Relaxed structures from a DFT study of Au on Ge's site at the 90° Shockley partial in Ge (Fd-3m)

They can include metastable forms and reference structures, such as a clean host or a free molecule. Learned potentials proposed many of the starting structures, and made any amorphous part.

The defect in the dipole's cell (AuGe575, charge -1), relaxed in r2SCAN:
576
Lattice="19.6782 -19.7375 0.0104 21.9969 19.7375 -0.0297 0 0 16.0607" pbc="T T T"
Ge 20.511 -16.856 0.01
Ge 22.79 -16.016 0.009
Ge 22.696 -13.558 0.005
Ge 24.974 -12.688 0.005
Ge 18.016 -10.278 0.002
Ge 24.949 -10.245 0.004
Ge 20.339 -9.453 0.004
Ge 20.373 -6.991 0.007
Ge 27.273 -6.983 0
Ge 8.612 -6.153 0.001
Ge 15.724 -6.173 -0.002
Ge 22.698 -6.162 0.006
Ge 29.58 -6.177 0.025
Ge 36.345 -3.809 -0.002
Ge 15.831 -3.7 0.001
Ge 22.804 -3.702 0.009
Ge 29.62 -3.729 0.036
Ge 3.833 -2.876 0.017
Ge 18.203 -2.884 0.003
Ge 25.134 -2.872 0.005
Ge 18.519 -0.43 0.011
Ge 1.135 0.415 0.03
Ge 20.853 0.415 -0.007
Ge 28.107 2.828 0.008
Ge 7.674 2.919 -0.007
Ge 21.14 2.869 0.004
Ge 14.354 3.02 0.017
Ge 23.483 3.701 0.004
Ge 37.829 3.689 -0.019
Ge 16.655 3.766 0.004
Ge 30.616 5.98 -0.02
Ge 16.717 6.203 0.009
Ge 23.601 6.162 -0.001
Ge 19.023 7.005 0
Ge 25.943 6.972 -0.003
Ge 25.977 9.441 -0.005
Ge 12.158 9.467 -0.01
Ge 19.047 9.452 0.004
Ge 14.457 10.263 0.026
Ge 21.35 10.28 -0.006
Ge 28.311 10.257 0.001
Ge 21.317 12.736 -0.007
Ge 28.287 12.735 -0.01
Ge 16.73 13.498 -0.007
Ge 23.621 13.564 -0.013
Ge 23.527 16.024 -0.013
Ge 18.914 16.828 -0.009
Ge 3.499 -0.412 0.079
Ge 7.952 0.449 0.068
Ge 14.436 12.697 0.063
Ge 31.933 -2.976 0.176
Ge 13.923 0.641 0.275
Ge 32.534 -0.652 0.761
Ge 11.603 0.649 1.304
Ge 34.839 -0.65 1.764
Ge 11.041 3.003 1.839
Ge 12.194 -6.099 1.935
Ge 12.233 -3.589 1.87
Ge 34.14 3.494 1.942
Ge 8.715 7.073 1.938
Ge 17.053 -16.859 2.01
Ge 19.345 -16.017 2.017
Ge 19.23 -13.56 2.008
Ge 26.125 -13.523 1.997
Ge 14.489 -12.817 1.999
Ge 21.533 -12.732 2.009
Ge 14.494 -10.318 1.997
Ge 21.501 -10.275 2.008
Ge 28.377 -10.242 1.985
Ge 9.833 -9.468 2.003
Ge 16.832 -9.475 2.012
Ge 30.69 -9.486 2.007
Ge 23.805 -9.436 2.012
Ge 30.685 -7.066 2.017
Ge 9.842 -6.95 1.999
Ge 16.872 -6.993 2.018
Ge 23.835 -6.985 2.013
Ge 19.217 -6.175 2.017
Ge 26.145 -6.163 2.009
Ge 5.036 -3.688 2.03
Ge 19.325 -3.707 2.023
Ge 26.239 -3.71 2.013
Ge 35.241 -3.039 2.027
Ge 21.673 -2.877 2.014
Ge 7.358 -2.829 2.039
Ge 14.677 -2.823 1.986
Ge 21.957 -0.421 1.999
Ge 28.817 -0.444 1.976
Ge 17.489 0.421 2.041
Ge 24.323 0.408 1.953
Ge 39.387 0.416 1.997
Ge 4.268 2.888 2.011
Ge 17.71 2.88 2.017
Ge 24.606 2.863 2.02
Ge 26.978 3.647 2.024
Ge 20.03 3.703 2.014
Ge 6.511 3.772 1.978
Ge 13.268 3.9 1.997
Ge 34.144 6.018 1.962
Ge 27.108 6.123 1.998
Ge 20.14 6.16 2.009
Ge 13.295 6.307 2.012
Ge 29.482 6.887 2
Ge 15.604 7.038 2.016
Ge 22.459 6.993 2.005
Ge 29.499 9.4 1.998
Ge 15.609 9.467 2.03
Ge 22.496 9.455 2.005
Ge 17.904 10.277 2.013
Ge 24.818 10.28 1.999
Ge 17.87 12.719 2.015
Ge 24.795 12.747 1.998
Ge 20.156 13.553 2.004
Ge 27.115 13.58 1.996
Ge 20.062 16.002 1.999
Ge 22.338 16.847 1.994
Ge 22.031 19.309 2.006
Ge 32.975 -6.278 2.113
Ge 28.552 -2.903 2.053
Ge 15.176 -0.389 2.084
Ge 4.675 0.436 2.084
Ge 31.647 2.772 2.055
Ge 32.967 -3.856 2.183
Ge 7.088 -0.356 2.193
Ge 31.11 0.362 2.444
Ge 11.741 -0.361 3.605
Ge 11.132 -2.771 3.905
Ge 38.189 -0.44 3.946
Ge 35.78 0.349 3.85
Ge 35.472 2.819 3.939
Ge 9.888 3.857 3.86
Ge 9.871 6.282 3.922
Ge 20.518 -16.85 4.025
Ge 22.796 -16.009 4.028
Ge 15.72 -13.593 4.004
Ge 22.69 -13.558 4.018
Ge 18.041 -12.757 4.014
Ge 24.977 -12.725 4.015
Ge 11 -10.323 4.011
Ge 18.018 -10.289 4.014
Ge 24.939 -10.28 4.015
Ge 20.34 -9.462 4.016
Ge 27.231 -9.459 4.001
Ge 13.329 -9.444 3.997
Ge 20.376 -7 4.018
Ge 27.236 -7.032 4.015
Ge 13.349 -6.937 3.978
Ge 29.546 -6.296 4.022
Ge 22.697 -6.165 4.019
Ge 8.684 -6.069 4.019
Ge 15.71 -6.138 4.023
Ge 29.574 -3.891 4.038
Ge 15.787 -3.655 4.034
Ge 22.803 -3.708 4.018
Ge 8.673 -3.543 4.016
Ge 3.803 -2.883 4.026
Ge 18.181 -2.867 4.032
Ge 25.126 -2.881 4.016
Ge 3.483 -0.42 4.034
Ge 25.351 -0.423 3.993
Ge 1.159 0.426 4.013
Ge 20.865 0.414 4.043
Ge 27.667 0.382 3.953
Ge 28.146 2.817 4.039
Ge 14.288 2.909 3.982
Ge 21.139 2.87 4.028
Ge 7.625 3.018 4.011
Ge 16.598 3.712 4.02
Ge 23.477 3.7 4.022
Ge 37.801 3.675 3.97
Ge 16.691 6.167 4.023
Ge 23.609 6.167 4.009
Ge 32.99 6.902 3.984
Ge 19.002 6.981 4.014
Ge 25.955 6.983 4
Ge 12.157 7.077 4.017
Ge 19.034 9.432 4.015
Ge 12.151 9.497 4.027
Ge 25.995 9.461 4.001
Ge 14.465 10.249 4.048
Ge 21.337 10.27 4.012
Ge 28.338 10.287 3.996
Ge 21.307 12.726 4.011
Ge 28.337 12.786 3.995
Ge 16.725 13.515 4.036
Ge 23.609 13.555 4.003
Ge 23.508 16.011 4
Ge 18.909 16.845 4.005
Ge 36.346 -3.784 4.06
Ge 18.495 -0.413 4.091
Ge 14.033 0.444 4.063
Ge 30.601 3.56 4.127
Ge 30.63 6.066 4.055
Ge 14.45 12.67 4.088
Ge 31.804 -2.992 4.201
Ge 8.055 0.629 4.296
Ge 31.232 -0.641 4.747
Ge 10.363 0.64 5.34
Ge 28.914 -0.633 5.775
Ge 39.361 0.408 5.947
Ge 10.921 2.984 5.869
Ge 17.014 -16.867 6.018
Ge 19.32 -16.031 6.027
Ge 19.222 -13.57 6.026
Ge 26.123 -13.507 6.037
Ge 14.547 -12.753 6.014
Ge 21.527 -12.743 6.028
Ge 14.523 -10.273 6.004
Ge 21.492 -10.285 6.028
Ge 28.385 -10.252 6.004
Ge 9.835 -9.455 6.022
Ge 16.857 -9.453 6.02
Ge 23.795 -9.455 6.023
Ge 30.684 -9.453 6.043
Ge 16.89 -6.982 6.02
Ge 23.818 -7.007 6.028
Ge 9.843 -6.948 6.025
Ge 19.232 -6.169 6.025
Ge 26.123 -6.198 6.024
Ge 12.191 -6.099 6.003
Ge 26.186 -3.762 6.03
Ge 5.019 -3.706 6.019
Ge 19.344 -3.707 6.026
Ge 12.221 -3.595 5.981
Ge 28.488 -3.013 6.021
Ge 21.692 -2.873 6.028
Ge 35.175 -2.922 6.037
Ge 7.323 -2.827 6.014
Ge 34.897 -0.453 5.968
Ge 21.987 -0.421 6.04
Ge 24.322 0.425 6.024
Ge 4.282 2.9 6.02
Ge 17.69 2.873 6.034
Ge 24.624 2.879 6.027
Ge 13.229 3.746 5.999
Ge 20.016 3.697 6.028
Ge 26.998 3.687 6.027
Ge 34.313 3.655 5.997
Ge 6.527 3.796 6.038
Ge 34.222 6.131 5.994
Ge 13.263 6.193 6.01
Ge 20.133 6.158 6.022
Ge 27.101 6.158 6.016
Ge 15.569 6.993 6.033
Ge 22.456 6.986 6.015
Ge 29.459 6.961 6.029
Ge 8.731 7.053 5.957
Ge 22.494 9.447 6.016
Ge 29.491 9.45 6.014
Ge 17.896 10.243 6.025
Ge 24.815 10.271 6.009
Ge 17.873 12.683 6.025
Ge 24.789 12.736 6.006
Ge 20.151 13.555 6.017
Ge 27.106 13.568 5.997
Ge 20.064 16.012 6.014
Ge 22.345 16.852 6.009
Ge 22.047 19.319 5.983
Ge 30.68 -7.031 6.055
Ge 32.979 -6.256 6.1
Ge 14.632 -2.819 6.067
Ge 6.811 -0.387 6.124
Ge 4.51 0.432 6.064
Ge 17.315 0.427 6.1
Ge 31.984 2.802 6.123
Ge 15.591 9.434 6.053
Ge 32.953 -3.834 6.163
Ge 14.89 -0.35 6.204
Ge 32.618 0.394 6.455
Ge 10.232 -0.391 7.618
Ge 10.854 -2.805 7.913
Ge 27.952 0.36 7.877
Ge 36.044 0.38 7.938
Ge 9.889 3.845 7.911
Ge 20.523 -16.855 8.028
Ge 22.799 -16.015 8.032
Ge 15.733 -13.571 8.03
Ge 22.697 -13.557 8.035
Ge 18.051 -12.74 8.035
Ge 24.975 -12.688 8.036
Ge 11.005 -10.306 8.034
Ge 18.021 -10.272 8.035
Ge 24.949 -10.245 8.034
Ge 13.342 -9.463 8.016
Ge 20.343 -9.449 8.036
Ge 27.251 -9.423 8.012
Ge 13.377 -6.973 7.995
Ge 20.377 -6.986 8.039
Ge 27.273 -6.982 8.032
Ge 15.731 -6.163 8.03
Ge 22.702 -6.159 8.038
Ge 8.614 -6.149 8.031
Ge 36.329 -3.799 8.016
Ge 8.532 -3.672 8.024
Ge 15.835 -3.693 8.033
Ge 22.811 -3.697 8.041
Ge 3.835 -2.877 8.046
Ge 18.208 -2.88 8.034
Ge 25.143 -2.868 8.036
Ge 18.522 -0.427 8.043
Ge 25.526 -0.423 7.972
Ge 38.348 -0.438 7.988
Ge 20.857 0.417 8.026
Ge 28.203 2.83 7.996
Ge 35.519 2.819 8.016
Ge 7.675 2.919 8.023
Ge 21.142 2.87 8.033
Ge 14.35 3.02 8.05
Ge 23.486 3.704 8.033
Ge 37.828 3.699 8.013
Ge 16.65 3.766 8.038
Ge 30.638 6.094 8.022
Ge 16.715 6.203 8.04
Ge 23.599 6.166 8.025
Ge 9.863 6.268 7.967
Ge 32.995 6.925 8.004
Ge 12.161 7.045 8.013
Ge 19.021 7.005 8.032
Ge 25.938 6.981 8.021
Ge 25.975 9.45 8.019
Ge 12.157 9.468 8.024
Ge 19.046 9.452 8.035
Ge 21.349 10.281 8.024
Ge 28.304 10.281 8.014
Ge 21.318 12.738 8.022
Ge 28.285 12.752 8.009
Ge 16.724 13.505 8.02
Ge 23.622 13.565 8.017
Ge 23.529 16.025 8.015
Ge 18.9 16.833 8.017
Ge 29.58 -6.176 8.058
Ge 29.617 -3.729 8.071
Ge 3.503 -0.413 8.108
Ge 1.14 0.415 8.059
Ge 7.954 0.449 8.098
Ge 30.623 3.591 8.059
Ge 14.456 10.264 8.061
Ge 14.432 12.699 8.099
Ge 31.927 -2.958 8.208
Ge 13.922 0.641 8.307
Ge 32.489 -0.612 8.75
Ge 11.603 0.649 9.336
Ge 34.808 -0.635 9.774
Ge 12.236 -3.582 9.902
Ge 11.039 3.002 9.872
Ge 17.087 -16.859 10.02
Ge 19.369 -16.014 10.032
Ge 19.237 -13.558 10.04
Ge 26.126 -13.521 10.028
Ge 14.499 -12.806 10.037
Ge 21.538 -12.728 10.041
Ge 14.5 -10.308 10.033
Ge 21.505 -10.271 10.04
Ge 28.379 -10.238 10.017
Ge 16.838 -9.468 10.044
Ge 30.69 -9.478 10.041
Ge 9.836 -9.445 10.044
Ge 23.809 -9.431 10.044
Ge 16.876 -6.987 10.05
Ge 23.84 -6.979 10.046
Ge 9.845 -6.935 10.035
Ge 19.221 -6.17 10.048
Ge 26.15 -6.155 10.041
Ge 12.198 -6.089 9.968
Ge 26.247 -3.701 10.047
Ge 35.229 -3.025 10.044
Ge 21.68 -2.872 10.046
Ge 14.679 -2.82 10.018
Ge 21.973 -0.417 10.028
Ge 28.823 -0.425 10.018
Ge 24.346 0.413 9.983
Ge 39.382 0.413 10.015
Ge 4.269 2.888 10.039
Ge 17.711 2.881 10.047
Ge 24.647 2.869 10.025
Ge 34.168 3.515 10.017
Ge 20.031 3.704 10.043
Ge 27.037 3.66 10.027
Ge 6.512 3.772 10.008
Ge 13.266 3.9 10.03
Ge 34.154 6.039 10.01
Ge 27.113 6.141 10.013
Ge 20.141 6.161 10.039
Ge 13.295 6.306 10.044
Ge 15.604 7.038 10.048
Ge 22.46 6.994 10.035
Ge 29.461 6.973 10.017
Ge 8.716 7.076 9.97
Ge 22.497 9.456 10.033
Ge 29.491 9.457 10.012
Ge 17.904 10.279 10.042
Ge 24.819 10.281 10.028
Ge 17.869 12.721 10.04
Ge 24.796 12.747 10.027
Ge 20.157 13.553 10.031
Ge 27.117 13.581 10.027
Ge 20.06 16.002 10.021
Ge 22.338 16.845 10.02
Ge 22.027 19.307 10.028
Ge 30.685 -7.056 10.053
Ge 32.971 -6.261 10.147
Ge 5.037 -3.689 10.061
Ge 19.331 -3.702 10.054
Ge 28.558 -2.886 10.087
Ge 7.36 -2.829 10.069
Ge 15.177 -0.387 10.116
Ge 4.676 0.436 10.115
Ge 17.49 0.422 10.071
Ge 15.61 9.466 10.061
Ge 32.955 -3.831 10.222
Ge 7.089 -0.356 10.224
Ge 31.677 2.823 10.17
Ge 31.107 0.406 10.483
Ge 11.74 -0.36 11.638
Ge 11.131 -2.77 11.938
Ge 35.785 0.327 11.873
Ge 35.575 2.798 11.94
Ge 9.885 3.857 11.893
Ge 15.727 -13.599 12.037
Ge 22.695 -13.553 12.049
Ge 18.045 -12.754 12.045
Ge 24.982 -12.717 12.046
Ge 11.005 -10.322 12.048
Ge 18.021 -10.288 12.046
Ge 24.948 -10.27 12.046
Ge 20.343 -9.459 12.048
Ge 13.329 -9.442 12.031
Ge 27.241 -9.442 12.032
Ge 20.379 -6.996 12.05
Ge 27.253 -7.008 12.047
Ge 13.351 -6.935 12.011
Ge 22.811 -3.701 12.05
Ge 8.672 -3.541 12.05
Ge 25.134 -2.866 12.049
Ge 38.191 -0.451 11.966
Ge 25.376 -0.408 12.028
Ge 1.156 0.424 12.037
Ge 27.693 0.423 11.997
Ge 14.289 2.908 12.013
Ge 21.154 2.871 12.046
Ge 7.621 3.018 12.043
Ge 23.499 3.699 12.033
Ge 37.869 3.674 11.978
Ge 23.615 6.166 12.035
Ge 30.595 6.15 12.037
Ge 9.871 6.282 11.953
Ge 32.977 6.903 12.025
Ge 19.005 6.982 12.044
Ge 25.96 6.981 12.028
Ge 12.157 7.078 12.048
Ge 19.036 9.433 12.044
Ge 25.997 9.46 12.029
Ge 21.34 10.269 12.042
Ge 28.337 10.293 12.034
Ge 21.308 12.725 12.039
Ge 28.336 12.788 12.03
Ge 23.611 13.553 12.034
Ge 23.508 16.01 12.028
Ge 18.915 16.839 12.03
Ge 20.523 -16.85 12.052
Ge 22.799 -16.006 12.057
Ge 29.564 -6.256 12.058
Ge 22.7 -6.159 12.051
Ge 8.683 -6.064 12.055
Ge 15.711 -6.137 12.055
Ge 29.602 -3.836 12.078
Ge 36.348 -3.779 12.076
Ge 15.789 -3.654 12.065
Ge 3.804 -2.887 12.058
Ge 18.183 -2.866 12.062
Ge 3.481 -0.422 12.063
Ge 18.499 -0.412 12.119
Ge 14.033 0.444 12.094
Ge 20.871 0.415 12.069
Ge 28.185 2.87 12.064
Ge 16.6 3.712 12.05
Ge 16.694 6.166 12.053
Ge 12.152 9.498 12.057
Ge 14.465 10.252 12.076
Ge 14.451 12.676 12.114
Ge 16.726 13.519 12.059
Ge 31.833 -2.911 12.247
Ge 30.605 3.7 12.203
Ge 8.053 0.629 12.328
Ge 31.3 -0.504 12.838
Ge 10.361 0.641 13.371
Ge 28.947 -0.575 13.831
Ge 10.92 2.984 13.9
Ge 34.314 3.468 13.926
Ge 14.504 -12.809 14.039
Ge 14.505 -10.311 14.032
Ge 28.386 -10.249 14.034
Ge 16.842 -9.473 14.05
Ge 16.881 -6.996 14.05
Ge 12.189 -6.103 14.034
Ge 12.22 -3.597 14.012
Ge 7.32 -2.826 14.046
Ge 34.937 -0.491 14.014
Ge 39.361 0.403 13.973
Ge 13.229 3.745 14.029
Ge 34.174 6 14.009
Ge 13.264 6.192 14.039
Ge 27.101 6.154 14.047
Ge 22.462 6.982 14.045
Ge 8.731 7.055 13.987
Ge 22.497 9.444 14.046
Ge 24.819 10.265 14.041
Ge 24.789 12.732 14.038
Ge 20.154 13.552 14.046
Ge 27.107 13.56 14.036
Ge 20.067 16.008 14.043
Ge 22.346 16.851 14.038
Ge 22.047 19.318 14.01
Ge 17.03 -16.87 14.05
Ge 19.33 -16.032 14.059
Ge 19.224 -13.571 14.056
Ge 26.123 -13.506 14.068
Ge 21.529 -12.741 14.058
Ge 21.495 -10.282 14.058
Ge 9.83 -9.463 14.055
Ge 23.799 -9.449 14.053
Ge 30.685 -9.449 14.071
Ge 9.841 -6.954 14.057
Ge 23.825 -6.999 14.058
Ge 30.684 -7.025 14.084
Ge 19.225 -6.176 14.055
Ge 26.131 -6.183 14.054
Ge 32.981 -6.25 14.125
Ge 5.017 -3.711 14.055
Ge 19.339 -3.712 14.056
Ge 26.201 -3.743 14.061
Ge 28.502 -2.966 14.056
Ge 21.688 -2.875 14.057
Ge 35.2 -2.947 14.075
Ge 14.631 -2.82 14.097
Ge 21.985 -0.422 14.068
Ge 4.505 0.432 14.094
Ge 17.317 0.427 14.128
Ge 24.318 0.425 14.052
Au 31.931 2.735 14.072
Ge 4.274 2.901 14.055
Ge 17.698 2.873 14.06
Ge 24.617 2.88 14.052
Ge 20.028 3.696 14.051
Ge 26.983 3.684 14.052
Ge 6.522 3.796 14.071
Ge 20.138 6.158 14.051
Ge 15.571 6.993 14.061
Ge 29.459 6.955 14.07
Ge 15.593 9.434 14.08
Ge 29.487 9.441 14.054
Ge 17.897 10.244 14.053
Ge 17.875 12.685 14.051
Ge 32.965 -3.823 14.19
Ge 6.806 -0.386 14.156
Ge 14.892 -0.35 14.234
Ge 32.757 0.455 14.618
Ge 10.23 -0.392 15.649
Ge 10.852 -2.807 15.943
Ge 27.912 0.367 15.921
Ge 9.888 3.845 15.941
Ge 13.328 -9.488 16.04
Ge 27.25 -9.424 16.042
Ge 13.37 -6.99 16.022
Ge 25.505 -0.43 16.007
Ge 38.374 -0.444 16.028
Ge 36.079 0.364 15.984
Ge 35.529 2.798 16.006
Ge 30.507 3.445 15.998
Ge 9.864 6.269 15.996
Ge 32.962 6.856 16.012
Ge 12.161 7.044 16.04
Ge 15.724 -13.585 16.054
Ge 18.043 -12.746 16.062
Ge 10.994 -10.354 16.052
Ge 8.53 -3.674 16.054
